Simulation summary

Calculations on Bi on Mo's site in Mo2N (I41/amd) with optB86b-vdW on r²SCAN geometries (remark: not checked against measurements; the host's order may not be its lowest; the perfect host can distort, which makes this less sure; may not be converged with the cell's size) yield a solution energy of Bi relative to bulk Bi and bulk Mo of 3.68 eV. Calculations on substitutional Be on the Pd site in Pd2Si (P-62m) (most favorable crystallographically distinct site) with DFT (r2SCAN) (remark: not checked against measurements) yield a solution energy of Be relative to bulk Be and bulk Pd of 1.11 eV. With rev-vdW-DF2 on r²SCAN+rVV10 geometries, we obtain for one Ne atom in a-Al2SiO5 (energetically preferred site in one glass model, centered 2.95 Å from the nearest atom of the unperturbed network, closest approach Ne–O at 2.98 Å) (remark: not checked against measurements; a learned potential made the glass; bonds of the glass change) a solution energy (relative to the free gas, negative if bound) of -0.10 eV. Calculations on substitutional Ni on the N site in N5Ta4 (I4/m) (most favorable crystallographically distinct site, rich conditions limited only by the pure elements or spontaneous vacancies, no other intermetallics or compounds included) with RPBE on r²SCAN geometries (remark: not checked against measurements) yield a solution energy of Ni under Ta-rich conditions, relative to bulk Ni of 0.99 eV and a solution energy of Ni under N-rich conditions, relative to bulk Ni of 2.40 eV. Calculations on substitutional Hf on the W site in CW (P-6m2) (rich limits from the elemental reference phases or the onset of spontaneous vacancy formation, neglecting secondary compound phases) with PBEsol on r²SCAN geometries (remark: not checked against measurements; may not be converged with the cell's size) yield a solution energy of Hf under W-rich conditions, relative to bulk Hf of 0.80 eV and a solution energy of Hf under C-rich conditions, relative to bulk Hf of 0.31 eV. With PBEsol on rescaled r²SCAN geometries, we obtain for Cl at an interstitial site in RhSi (Pnma) (lowest-energy site, Cl referenced to HCl with H2 as by-product) (remark: not checked against measurements) a solution energy without ZPE correction of 5.84 eV and a solution energy E_sol with r²SCAN ZPE of 5.84 eV. With r²SCAN+rVV10, we obtain for one N2 molecule in amorphous GeO2 (at one cell's lowest site, centred 3.22 Å from the nearest atom of the undisturbed glass, closest contact N to O 3.02 Å) (remark: not checked against measurements; a learned potential made the glass) a solution energy (relative to the free gas, negative if bound) of -0.36 eV and a ZPE correction to the solution energy of 0.03 eV. Calculations on substitutional Ti on the Nb site in CNb (Fm-3m) (rich limits from the elemental reference phases or the onset of spontaneous vacancy formation, neglecting secondary compound phases) with optB86b-vdW on r²SCAN geometries (remark: not checked against measurements) yield a solution energy of Ti under Nb-rich conditions, relative to bulk Ti of -2.03 eV and a solution energy of Ti under C-rich conditions, relative to bulk Ti of -2.16 eV. Calculations on substitutional Cr on the Al site in AlIr (Pm-3m) with optB86b-vdW on r²SCAN geometries (remark: not checked against measurements) yield a solution energy of Cr relative to bulk Cr and bulk Al of 1.80 eV. With r²SCAN+rVV10, we obtain for one NO molecule in amorphous SiBCN with 8 at.% H (Si28B24N54C8H10 model) (energetically preferred site in one glass model, centered 2.62 Å from the nearest atom of the unperturbed network, closest approach O–H at 2.24 Å) (remark: not checked against measurements; the glass is a bond-switching model; the search can miss sites where the gas takes an electron or reacts; for the intact gas, which may also react with the glass; a structure isn't fully relaxed; another electronic state may be lower) a solution energy (relative to the free gas, negative if bound) of -0.43 eV and a ZPE correction to the solution energy of 0.01 eV. With DFT (r2SCAN), we obtain for substitutional Bi on the Al site in AlCV2 (P6_3/mmc) (remark: not checked against measurements; may not be converged with the cell's size) a solution energy of Bi relative to bulk Bi and bulk Al of 2.00 eV. Calculations on Bi on Ti's site in Ti3SiC2 (P63/mmc) (the lowest of the inequivalent sites) with PBEsol on r²SCAN geometries (remark: not checked against measurements) yield a solution energy of Bi relative to bulk Bi and bulk Ti of 6.16 eV. With DFT (r2SCAN), we obtain for substitutional Pt on the N site in MoN (Pnma) (remark: not checked against measurements; the perfect host can distort, which makes this less sure) a heat of solution of platinum (references: bulk Pt, N2) of 6.14 eV. Calculations on Sn interstitial in a-La2O3 (net charge +3, Fermi energy at midgap, cell average over ground-state sites) with HSE06 on r²SCAN geometries (remark: not checked against measurements; a learned potential made the glass; the glass settled further in some cells; this method may prefer other sites) yield an E_sol vs. isolated Sn atom of -2.76 eV. Calculations on Fe at an interstitial site in Si3Ti5 (P6_3/mcm) with PBEsol on r²SCAN geometries (remark: not checked against measurements) yield a dissolution energy of Fe, referenced to bulk Fe of 0.81 eV. With PBEsol on r²SCAN geometries, we obtain for Ge on N's site in V2N (P-31m) (the lowest of the inequivalent sites) (remark: not checked against measurements) a heat of solution of germanium (references: bulk Ge, N2) of 6.60 eV. With PBEsol on r²SCAN geometries, we obtain for substitutional Ti on the Hf site in B2Hf (P6/mmm) (rich limits from the elemental reference phases or the onset of spontaneous vacancy formation, neglecting secondary compound phases) (remark: not checked against measurements; may not be converged with the cell's size) a solution energy of Ti under Hf-rich conditions, relative to bulk Ti of 0.13 eV and a solution energy of Ti under B-rich conditions, relative to bulk Ti of -3.11 eV. Calculations on substitutional Cr on the Si site in Si2Ti (Cmcm) (most favorable crystallographically distinct site) with optB86b-vdW on r²SCAN geometries (remark: not checked against measurements) yield a solution energy of Cr relative to bulk Cr and bulk Si of 1.28 eV. With DFT (r2SCAN), we obtain for substitutional Mn on the Pt site in Al2Pt (Fm-3m) (remark: not checked against measurements) a solution energy of Mn relative to bulk Mn and bulk Pt of 3.43 eV. With DFT (r2SCAN), we obtain for C at an interstitial site in AlNTi2 (P6_3/mmc) (most stable site, C takes a site of N and pushes that atom out, C next to 6 Ti, host N displaced off the lattice sites, C taken from diamond) (remark: not checked against measurements; the lowest interstitial has a host atom off its site, which may take a high barrier to reach; in the undisturbed crystal it would dissolve less, bind to vacancies more strongly and perhaps move faster) a solution energy without ZPE correction of 0.35 eV. Calculations on interstitial F in MoP (P-6m2) (most stable site, F next to 3 Mo and 6 P, F taken from F2 gas) with PBEsol on rescaled r²SCAN geometries (remark: not checked against measurements) yield a solution energy without ZPE correction of 1.13 eV and a solution energy E_sol with r²SCAN ZPE of 1.18 eV. Calculations on an extra Co atom in amorphous GeS2 (charge +1, Fermi level at mid-gap, mean over cells' lowest sites) with HSE06 on r²SCAN geometries (remark: not checked against measurements; a learned potential made the glass; the guest binds to a flaw of the glass in some cells; charge or spin leaves the guest in some cells) yield an E_sol vs. isolated Co atom of -3.54 eV. Calculations on substitutional Mo on the Ni site in NiSi2 (Fm-3m) (rich limits from the elemental reference phases or the onset of spontaneous vacancy formation, neglecting secondary compound phases) with RPBE on r²SCAN geometries (remark: not checked against measurements) yield a solution energy of Mo under Ni-rich conditions, relative to bulk Mo of 1.60 eV and a solution energy of Mo under Si-rich conditions, relative to bulk Mo of 0.66 eV. With optB86b-vdW on r²SCAN geometries, we obtain for substitutional Pd on the Ta site in NTa (P-62m) (most favorable crystallographically distinct site, rich conditions limited only by the pure elements or spontaneous vacancies, no other intermetallics or compounds included) (remark: not checked against measurements; may not be converged with the cell's size) a solution energy of Pd under Ta-rich conditions, relative to bulk Pd of 3.65 eV and a solution energy of Pd under N-rich conditions, relative to bulk Pd of 0.96 eV. With PBEsol on r²SCAN geometries, we obtain for a substitutional Ni impurity in Ta (P4_2/mnm) (most favorable crystallographically distinct site) (remark: not checked against measurements) a dissolution energy of Ni, referenced to bulk Ni of -0.44 eV. Calculations on substitutional Mo on the Ni site in Ni2Si (Pnma) (most favorable crystallographically distinct site) with RPBE on r²SCAN geometries (remark: not checked against measurements) yield a solution energy of Mo relative to bulk Mo and bulk Ni of 0.83 eV. Calculations on Si at an interstitial site in CMo2 (Pbcn) with RPBE on r²SCAN geometries (remark: not checked against measurements) yield a dissolution energy of Si, referenced to bulk Si of 3.55 eV. With PBEsol on r²SCAN geometries, we obtain for substitutional Sb on the Ta site in NTa2 (P-31m) (rich limits from the elemental reference phases or the onset of spontaneous vacancy formation, neglecting secondary compound phases) (remark: not checked against measurements) a solution energy of Sb under Ta-rich conditions, relative to bulk Sb of 4.28 eV and a solution energy of Sb under N-rich conditions, relative to bulk Sb of 2.69 eV. Calculations on Na at an interstitial site in IrSi (Pnma) with PBEsol on r²SCAN geometries (remark: not checked against measurements; it pushes an atom of Ir off its site) yield a dissolution energy of Na, referenced to bulk Na of 3.44 eV. Calculations on one N2 molecule in Si-rich a-SiN:H with 13 at.% H (Si52N56H16 model) (energetically preferred site in one glass model, centered 2.39 Å from the nearest atom of the unperturbed network, closest approach N–H at 2.32 Å) with r²SCAN+rVV10 (remark: not checked against measurements; the glass is a bond-switching model; for the intact gas, which may also react with the glass) yield a solution energy (relative to the free gas, negative if bound) of -0.01 eV and a ZPE correction to the solution energy of 0.04 eV. Calculations on Re on Ru's site in RuAl (Pm-3m) (rich limits set by the pure elements or spontaneous vacancies, ignoring other compounds) with RPBE on r²SCAN geometries (remark: not checked against measurements) yield a solution energy of Re under Ru-rich conditions, relative to bulk Re of 1.22 eV and a solution energy of Re under Al-rich conditions, relative to bulk Re of -0.04 eV.